Computed values

## trigonal Al3As2Sb (P3m1, no. 156), (11-20)-oriented surface, 8.3 Å film
PBE results
remark: doubtful: it includes the strain energy of another functional's geometry
specific surface energy: 0.6 J/m2

## monoclinic VWSi4 (C2/m, no. 12), (110)-oriented surface, 5.9 Å film
SevenNet-l3i5 (machine-learned potential) results
specific surface energy: 1.8 J/m2